Computed values

Within DFT-PBEsol, cubic MnFeNi<sub>6</sub> in Fm-3m is found to have a magnetic moment of 1.22 μB per atom.